Simulation summary

RPBE//r2SCAN+rVV10 predicts that a neutral S atom on Si's site in Si(001)-(2×1)-H surface with the in-plane lattice strained +3.0% from its unstrained value (2.51 nm² supercell) (remark: r2SCAN+rVV10 missed its lab check; may include the trapping of the dopant's carrier; the dopant has lost some of that site's bonds) has a segregation energy to the 6th atomic layer from the 9th (negative = energetically favored) of 0.02 eV.